Compound, Symmetry, Case, Theory, Result
β-Ga2O3, -, F incorporated on the O sublattice neighboring Sn incorporated on the Ga sublattice (F_O–Sn_Ga), DFT (r2SCAN), lowest energy found at a separation of 3.53 Å relative to the nearest-neighbor pair (charge state +2) -0.38 eV; lowest energy found at a separation of 3.65 Å relative to the nearest-neighbor pair (charge state +2) -0.46 eV; lowest energy found at a separation of 4.4 Å relative to the nearest-neighbor pair (charge state +2) -0.45 eV
hexagonal GaN, -, Sn incorporated on the Ga sublattice neighboring Sn incorporated on the Ga sublattice (Sn_Ga–Sn_Ga), DFT (r2SCAN), lowest energy found at a separation of 4.5 Å relative to the nearest-neighbor pair (charge state +2) -0.19 eV
4H-SiC, -, Si-on-C antisite neighboring a Si-on-C antisite (Si_C–Si_C), DFT (r2SCAN), lowest energy found at a separation of 4.35 Å relative to the nearest-neighbor pair (charge state 0) 0.11 eV; lowest energy found at a separation of 4.36 Å relative to the nearest-neighbor pair (charge state 0) 0.04 eV
CuAu-I ordered In0.5Ga0.5As, "P-4m2, no. 115", "Zn incorporated on the Ga sublattice neighboring Zn incorporated on the Ga sublattice (Zn_Ga–Zn_Ga), an ordered alloy", DFT (r2SCAN), lowest energy found at a separation of 5.87 Å relative to the nearest-neighbor pair (charge state -2) -0.09 eV; lowest energy found at a separation of 5.92 Å relative to the nearest-neighbor pair (charge state -2) -0.11 eV
diamond-cubic Ge, "Fd-3m, no. 227", As at a substitutional site neighboring Si at a substitutional site (As_Ge–Si_Ge), DFT (r2SCAN), lowest energy found at a separation of 4.01 Å relative to the nearest-neighbor pair (charge state +1) 0.00 eV; lowest energy found at a separation of 4.71 Å relative to the nearest-neighbor pair (charge state +1) -0.01 eV; lowest energy found at a separation of 5.68 Å relative to the nearest-neighbor pair (charge state +1) -0.01 eV
ferroelectric orthorhombic HfO2, -, F incorporated on the O sublattice neighboring Y incorporated on the Hf sublattice (F_O–Y_Hf), DFT (r2SCAN), lowest energy found at a separation of 4.8 Å relative to the nearest-neighbor pair (charge state 0) 0.23 eV; lowest energy found at a separation of 4.94 Å relative to the nearest-neighbor pair (charge state 0) 0.25 eV
α-Al2O3, R-3c, Ga on Al's site next to Ti on Al's site, DFT (r2SCAN), lowest energy found at a separation of 3.85 Å relative to the nearest-neighbor pair (charge state +1) 0.05 eV
zinc-blende InP, "F-43m, no. 216", Cd incorporated on the In sublattice neighboring N incorporated on the P sublattice (Cd_In–N_P), DFT (r2SCAN), lowest energy found at a separation of 4.9 Å relative to the nearest-neighbor pair (charge state -1) 0.13 eV
wurtzite AlN, -, Ge incorporated on the Al sublattice neighboring Zn incorporated on the Al sublattice (Ge_Al–Zn_Al), DFT (r2SCAN), lowest energy found at a separation of 4.37 Å relative to the nearest-neighbor pair (charge state 0) 0.19 eV
monoclinic ZrO2, -, Ga incorporated on the Zr sublattice neighboring a missing O atom (Ga_Zr–v_O), DFT (r2SCAN), lowest energy found at a separation of 3.61 Å relative to the nearest-neighbor pair (charge state +1) 0.93 eV; lowest energy found at a separation of 3.75 Å relative to the nearest-neighbor pair (charge state +1) 0.95 eV; lowest energy found at a separation of 3.96 Å relative to the nearest-neighbor pair (charge state +1) 0.82 eV; lowest energy found at a separation of 4.31 Å relative to the nearest-neighbor pair (charge state +1) 0.79 eV; lowest energy found at a separation of 4.57 Å relative to the nearest-neighbor pair (charge state +1) 0.88 eV; lowest energy found at a separation of 4.81 Å relative to the nearest-neighbor pair (charge state +1) 0.87 eV
zinc-blende GaAs, F-43m, S on As's site next to Sn on Ga's site, DFT (r2SCAN), lowest energy found at a separation of 4.7 Å relative to the nearest-neighbor pair (charge state +2) -0.23 eV
wurtzite ZnO, "P63mc, no. 186", In incorporated on the Zn sublattice neighboring Mg incorporated on the Zn sublattice (In_Zn–Mg_Zn), DFT (r2SCAN), lowest energy found at a separation of 4.56 Å relative to the nearest-neighbor pair (charge state +1) -0.02 eV
zinc-blende GaP, "F-43m, no. 216", S incorporated on the P sublattice neighboring S incorporated on the P sublattice (S_P–S_P), DFT (r2SCAN), lowest energy found at a separation of 5.45 Å relative to the nearest-neighbor pair (charge state +2) -0.10 eV
cubic Y2O3, "Ia-3, no. 206", Hf incorporated on the Y sublattice neighboring a missing O atom (Hf_Y–v_O), DFT (r2SCAN), lowest energy found at a separation of 4.97 Å relative to the nearest-neighbor pair (charge state +3) 0.04 eV; lowest energy found at a separation of 5.23 Å relative to the nearest-neighbor pair (charge state +3) 0.12 eV
HfZrO4, Pc, "F on O's site next to Ta on Hf's site, an ordered alloy", DFT (r2SCAN), lowest energy found at a separation of 3.55 Å relative to the nearest-neighbor pair (charge state +2) -0.11 eV; lowest energy found at a separation of 3.74 Å relative to the nearest-neighbor pair (charge state +2) -0.10 eV; lowest energy found at a separation of 4.45 Å relative to the nearest-neighbor pair (charge state +2) -0.09 eV; lowest energy found at a separation of 4.74 Å relative to the nearest-neighbor pair (charge state +2) -0.11 eV; lowest energy found at a separation of 4.77 Å relative to the nearest-neighbor pair (charge state +2) -0.14 eV; lowest energy found at a separation of 4.81 Å relative to the nearest-neighbor pair (charge state +2) -0.11 eV
BN, "F-43m, no. 216", Be incorporated on the B sublattice neighboring Mg incorporated on the B sublattice (Be_B–Mg_B), DFT (r2SCAN), lowest energy found at a separation of 3.61 Å relative to the nearest-neighbor pair (charge state -2) -0.22 eV